Computed values

[LDA on r2SCAN+rVV10 geometries] polar o-phase (Pca21) HfO₂ (101) film with 8 layers of metal ions and vacuum on both sides, polar axis c, with 2 × (O replaced by 2 F) on each face per 36 Å² cell (remark: not checked against measurements; includes the effect of the field from its faces' net charge; the bare film is only metastable; it may have no barrier to the lower form; only metastable): energy change from the bare film (per O replaced by 2 F, taking up HF and giving off H2O, negative if favorable) = -2.663 eV
[one-shot HSE06 on r2SCAN+rVV10 orbitals and geometries] polar o-phase (Pca21) ZrO₂ (100) film with 4 layers of metal ions and vacuum on both sides, polar axis c, with 2 × (O replaced by 2 F) on each face per 26 Å² cell (remark: not checked against measurements; the bare film is only metastable): energy change from the bare film (per O replaced by 2 F, taking up HF and giving off H2O, negative if favorable) = -2.292 eV, change in ionisation energy from the bare film (from the bulk band edge, mean of both faces) = 1.50 eV
[HSE06 on r2SCAN+rVV10 geometries] free-standing (110) slab of tetragonal (P42/nmc) Hf₀.₅Zr₀.₅O₂ with 6 cation layers, indexed on a 3.6 × 3.6 × 5.2 Å cell, Hf and Zr in alternate planes, with 1 H2O taken up on each face per 26 Å² cell (remark: the same calculation in r2SCAN+rVV10 missed its lab check; the bare film is only metastable; it may have no barrier to the lower form; only metastable): energy change from the bare film (per H2O taken up, negative if favorable) = -1.741 eV